Simulation summary

ωB97M-V//ωB97X-D3(BJ) run on gaseous ScH(iPr), name: hydrido(isopropyl)scandium (remark: not checked against measurements; spin-contaminated) finished: adiabatic electron affinity = 0.60 eV
PBEsol ΔSCF on r2SCAN+rVV10 geometries run on bare TiO2 anatase (101) surface, O atom (bonded to C, and to Ti of the surface; accepting an H bond from O) of intact adsorbed hexafluoroacetylacetone (enol), surface concentration Γ = 0.86 nm⁻² (remark: not checked against measurements; at best metastable, as a reacted form is lower) finished: core-level O 1s binding-energy shift relative to O bonded to C in gaseous Hhfac = -1.99 eV
HSE06-D3(BJ)//r2SCAN+rVV10 with a CCSD(T) cluster correction run on α-cristobalite SiO2(101) with a single-silanol density of 4.9 nm⁻², reaction O-SiMe2(OMe)* + H2O → O-SiMe2(OH)* + MeOH (co-reactant's ligand exchange; following O-H* + SiMe2(OMe)2 → O-SiMe2(OMe)* + MeOH; the grafted Si is bonded to one O of the surface), computational cell spanning 1.63 nm^2 (remark: r2SCAN+rVV10 missed its lab check on barriers; a higher saddle may lie on the way) finished: activation energy E_a measured from the adsorbed state = 1.53 eV, transition-state energy relative to the separated reactants = 0.76 eV, activation barrier for the reverse reaction, starting from the adsorbed products = 1.53 eV
HSE06 on r2SCAN+rVV10 geometries run on a free-standing (001) film of 4 cation layers cut from polar orthorhombic (Pca21) Hf0.5Zr0.5O2, polar axis c, Hf and Zr in alternate planes, 1×2 cell, with 1 × (O²⁻ added on the positive face and O²⁻ taken off on the negative face) per 53 Å² cell (remark: not checked against measurements; it may have no barrier to the lower form; only metastable; the k-mesh can miss a band edge) finished: ionization potential of the positively poled surface = 7.78 eV, electron affinity (positive polarization face) = 3.22 eV, electron affinity of the negative polar surface = 3.47 eV
rev-vdW-DF2 run on CH2OH on (111)-oriented rhodium with a preadsorbed MeCp density of 1.9 × 10¹⁴ cm⁻², periodic surface cell of 1.57 square nanometres (remark: this method missed its lab check on clean surfaces) finished: formation energy referenced to gas-phase CH4, H2O and H2 = 1.04 eV
r2SCAN+rVV10 run on EtOH adsorbed on hydroxylated α-Al2O3(1-102), with 4.1 terminal OH and 4.1 bridging OH per nm², coverage 0.82 per nm², intact (remark: not checked against measurements) finished: adsorption energy, negative when adsorption is favourable = -1.90 eV
DFT (r2SCAN) run on 2H-WS2 (P63/mmc), Ta on W's site next to a vacancy of S, 2H polytype, at the measured lattice, charge -1 finished: mean Bader charge per atom for 2 W atoms lying 2.5 Å from the defect center = 1.08 e, mean Bader charge per atom for 2 S atoms lying 2.5 Å from the defect center = -0.77 e, net Bader charge of one sulfur atom located 2.6 Å from the centre of the defect = -0.76 e, mean Bader charge per atom for 2 S atoms lying 3.3 Å from the defect center = -0.72 e, mean Bader charge per atom for 2 W atoms lying 3.4 Å from the defect center = 1.32 e, mean Bader charge per atom for 2 S atoms lying 3.4 Å from the defect center = -0.74 e
r2SCAN ΔSCF on r2SCAN+rVV10 geometries run on hydroxylated monoclinic HfO2(-111), with 2.3 terminal OH and 2.3 bridging OH per nm², C atom (in C6H17HfN3; bonded to 2 H, N and Hf) of the adsorbed product of the step O-Hf(NMe2)3* + O → O-Hf(NMe2)2(NMeCH2)* + OH (earlier: Hf(NMe2)4 binds at O-H and loses NMe2 as HNMe2), coverage 0.76 per nm² (remark: not checked against measurements; the product may have lower forms; less sure, as electrons probably drifted into a level that the hole pulls down; about the mean of a spin-split line) finished: core-level C 1s binding-energy shift relative to C bonded to 3 H and N in gaseous Hf(NMe2)4, a mean over 8 such atoms = -1.28 eV, final-state (screening) contribution to the C 1s core-level shift relative to C bonded to 3 H and N in gaseous Hf(NMe2)4, a mean over 8 such atoms = -1.98 eV
G0W0@ωB97X-D3(BJ)//ωB97X-D3(BJ) run on gaseous RhCp(py), name: (cyclopentadienyl)(pyridine)rhodium (remark: not checked against measurements) finished: vertical ionization energy from occupied level 7 (counted from the HOMO, degenerate levels as one) = 9.8 eV, vertical ionization energy from occupied level 8 (counted from the HOMO, degenerate levels as one) = 10.8 eV, vertical ionization energy from occupied level 9 (counted from the HOMO, degenerate levels as one) = 12.3 eV, vertical ionization energy from occupied level 10 (counted from the HOMO, degenerate levels as one) = 13.0 eV, vertical ionization energy from occupied level 11 (counted from the HOMO, degenerate levels as one) = 13.2 eV, vertical ionization energy from occupied level 12 (counted from the HOMO, degenerate levels as one) = 13.8 eV
RPBE on rescaled r2SCAN geometries run on Ni2Al3 (P-3m1), free-standing 0.74 nm diameter [10-10] nanowire, 22 atoms per repeat, as Al14Ni8 (remark: partly reconstructed from the ideal cut; a lower structure may have been missed) finished: broadened density of states at the Fermi level (E_F in the band gap) = 0.225 states/(eV atom)
rev-vdW-DF2//r2SCAN+rVV10 run on Ru(0001), with a quarter layer of O in hcp hollows (2×2), reaction InMe3 → InMe2* + Me* (dissociative adsorption), 1.01 nm² cell (remark: r2SCAN+rVV10 missed its lab check on barriers; a barrierless path may exist; a higher saddle may lie on the way; the saddle covers only a later part of the step; the saddle may be that of another motion) finished: reaction barrier referenced to the starting point of the path = 0.05 eV, transition-state energy relative to the separated reactants = -1.31 eV, effective energy barrier (largest climb from any state to any later state on the path) = 0.05 eV
rev-vdW-DF2 run on CH2CCH* dissociation to CHCCH* + H* at the (100) surface of iridium finished: carbon-hydrogen distance in the activated complex (bond being broken) = 1.34 Å, rigid-slab imaginary frequency at the first-order saddle point, given as a positive number = 586 cm-1, net atomic Bader charges summed over the adsorbate in the transition state = -0.37 e, zero-point energy contribution to the forward activation barrier = -0.19 eV